Calculated properties

When the vapor-phase abstraction reaction of IrH(PF₃)₄ with chlorine atoms producing Ir(PF₃)₄ and HCl is calculated with ωB97X-D3(BJ), the Hirshfeld partial charge on the Ir atom of the first product is -0.24 e, the r(Cl–H) for the bond formed in the second product is 1.28 Å, the Mayer bond order between the newly bonded Cl and H atoms in the second product is 0.99 and the Hirshfeld charge on Cl in the second product is -0.13 e.